First-principles data

When a restructured surface of fluorine-containing amorphous Al2O3 following exchange of 2.7 oxygen atoms per nm² for 2 F apiece (1.11 nm² surface cell) is calculated with r2SCAN+rVV10 (remark: from a provisional projection; one patch of a glass that a learned potential made), the mean ICOHP of the intact back bonds to F, O before the modification (surface Al bonded to 1 F of the added atoms) is -5.34 eV and the mean ICOHP of the intact back bonds to F, O after the modification (surface Al bonded to 1 F of the added atoms) is -5.24 eV. We ran r2SCAN+rVV10 on a rearranged form of fluorinated monoclinic ZrO2(-111), with F, after adsorbing 4.5 HF per nm² (1.33 nm² cell) (remark: a rebuilt layer, which a real surface needn't reach; from a provisional projection) and found that its mean ICOHP of the intact back bonds to F, O before the modification (surface Zr bonded to 1 F of the added atoms) is -3.83 eV and its mean ICOHP of the intact back bonds to F, O after the modification (surface Zr bonded to 1 F of the added atoms) is -3.70 eV.